DFT results

crystal & symmetry & case & functional & result & measured \\
\hline
RuTeTi & F$\bar{4}$3m & temperature: 300 & Boltzmann equation in r2SCAN & mean lattice thermal conductivity in r2SCAN at 300 K 19.5 W/(m K) & - \\
antiperovskite Fe$_{3}$MnN & - & - & r²SCAN & volume 11.2 Å³ per atom & - \\
alpha-GeTe & R3m & - & r2SCAN+rVV10 & hole mass in the heaviest direction 0.21 mₑ; holes' distance to the next band at their edge 1.61 eV; electrons' least distance to the next band, among the states near their edge 0.23 eV; holes' least distance to the next band, among the states near their edge 1.48 eV & hole mass 0.3 m_e (2e+20 carriers per cm³, density-of-states) \\
AgS$_{2}$Y & I4$_{1}$md & - & r²SCAN & electronic permittivity 6.84; lowest optical vibration 7 cm⁻¹; highest vibration at Γ, with the longitudinal shift 345 cm⁻¹; frequency of Ag in step with its own copies 48 cm⁻¹ & - \\
V2Pd & Fmmm & - & r²SCAN & share of sunlight that a flat surface absorbs 35 %; plasmonic quality −ε1/ε2 at 633 nm 0.03; reflectance at 633 nm 61 %; transmittance of daylight through a film 10 nm thick 15 %; contrast of the reflectance between polarisations at 633 nm 10 points; mean ε2 of the transitions between bands from 800 to 2500 nm 50.1 & - \\
ordered Cs$_{0.5}$Rb$_{0.5}$HBr$_{2}$ & C2/m & - & r2SCAN+rVV10 & formation energy -1.15 eV per atom & - \\
Mg$_{2}$PdPt & P4/mmm & - & r²SCAN & formation energy -0.82 eV per atom & - \\
Ti4Mo2ZnGe & P4/mmm & - & r²SCAN & formation energy -0.37 eV per atom & - \\
L21 Au$_{2}$InLu & - & - & r2SCAN, for the best-conducting or the mean polarisation & energy of the lowest plasmon for the best-conducting or the mean polarisation 12.21 eV & - \\
GePbSn$_{2}$Te$_{4}$ & R3m & temperature: 300 & PET-OMAD, anharmonic (SCPH) (on a structure that the potential relaxed and DFT didn't) & lowest static frequency in the superlattice at 300 K by SCPH in a learned potential 23 cm⁻¹; static frequency of the softest mode that doubles the cell at 300 K by SCPH in a learned potential 23 cm⁻¹; static frequency of the lowest optical mode at Γ, if it's polar, at 300 K by SCPH in a learned potential 42 cm⁻¹; anharmonicity σ at 300 K by SCPH in a learned potential 0.35; vibrational free energy at 300 K by SCPH in a learned potential -78.5 meV per atom; temperature from which it is stable by SCPH in a learned potential 0.0 K & - \\
(100)-oriented ClK surface & - & - & r2SCAN+rVV10 & surface energy 0.21 J/m² & surface energy 0.11 J/m² ((100) face, fracture energy, fracture experiments) \\
C$_{3}$Lu$_{2}$N$_{6}$ & R32 & - & r2SCAN, of the electrons alone, at long wavelengths & refractive index 1.910; birefringence 0.589 & - \\